Calculations on CO<sub>2</sub> on O-precovered Ir(211) (5.5 O/nm²) (1.09 nm² surface supercell) with RPBE//rev-vdW-DF2 (remark: the same calculation in rev-vdW-DF2 missed its lab check on clean surfaces; it binds differently on the clean surface) yield a change in adsorption energy from the clean surface (positive if weaker) of 0.19 eV.
Calculations on Ru(acac)2(CO)2 adsorbed on Ru(10-15) precovered with 1.2 acac per nm² (1.69 nm² cell, acac: acetylacetonate) with optB88-vdW//rev-vdW-DF2 (remark: the same calculation in rev-vdW-DF2 missed its lab check on clean surfaces; an adsorbed state may be short-lived; it binds differently on the clean surface) yield a change in adsorption energy from the clean surface (positive if weaker) of 0.53 eV.
Calculations on chd adsorbed on Rh(111) precovered with 1.3 hfac per nm² (1.57 nm² cell, chd: 1,3-cyclohexadiene, hfac: hexafluoroacetylacetonate) with r2SCAN+rVV10//rev-vdW-DF2 (remark: the same calculation in rev-vdW-DF2 missed its lab check on clean surfaces; the slab's lower magnetic state isn't used; the clean surface's cell may differ in width) yield a change in adsorption energy from the clean surface (positive if weaker) of -0.22 eV.
Calculations on HI* on Mo(110) with C5H5 preadsorbed at 2.3 nm⁻² (1.75 nm² surface supercell) with r2SCAN+rVV10//rev-vdW-DF2 (remark: the same calculation in rev-vdW-DF2 missed its lab check on clean surfaces; an adsorbed state may be short-lived; the clean surface's cell may differ in width) yield a change in adsorption energy from the clean surface (positive if weaker) of 0.04 eV.
With optB88-vdW//rev-vdW-DF2, we obtain for Si<sub>2</sub>Cl<sub>6</sub> adsorbed on the C<sub>6</sub>H<sub>6</sub>-precovered, Si-terminated C54-TiSi<sub>2</sub>(111) surface (1.7 C<sub>6</sub>H<sub>6</sub>/nm²) (1.82 nm² surface supercell) (remark: the same calculation in rev-vdW-DF2 missed its lab check on clean surfaces; the clean surface's cell may differ in width) a change in adsorption energy from the clean surface (positive if weaker) of -0.35 eV.
With r2SCAN+rVV10//rev-vdW-DF2, we obtain for Si3H8 adsorbed on Co/Si-terminated CoSi(100) precovered with 13.7 Si per nm² (1.17 nm² cell) (remark: the same calculation in rev-vdW-DF2 missed its lab check on clean surfaces; an adsorbate has partly split; an adsorbed state may be short-lived; it may split as it lands; the slab's lower magnetic state isn't used; it binds differently on the clean surface) a change in adsorption energy from the clean surface (positive if weaker) of 3.45 eV.